With ωB97M-V/SMD//B3LYP-D4, we obtain for the first intermediate in the cleavage of the Si–O bond of the SiO2 cluster model Si(OH)2F-OSiH3 by H3PO4 in aqueous solution (6 further explicit waters, etchant at 1 mol/L, associative path; at this point: adduct) a Si–O(leaving group) Wiberg bond index of 0.69, a charge of the central Si in Knizia's intrinsic atomic orbital scheme of 1.91 e and an intrinsic atomic orbital (IAO) charge of the departing oxygen of -1.02 e.